Calculated properties

single Pd-for-Al substitution in the terminating Al plane of RuAl(100)
functional: rev-vdW-DF2
vertical offset of Pd above the highest atoms of the clean substrate: 0.41 Å
Pd displacement from the ideal lattice site: 0.41 Å
r(Pd–nearest Ru): 2.72 Å
r(Pd–nearest Al): 2.89 Å
QTAIM charge of Pd: -0.51 e
maximum host-atom displacement Δr_max: 0.13 Å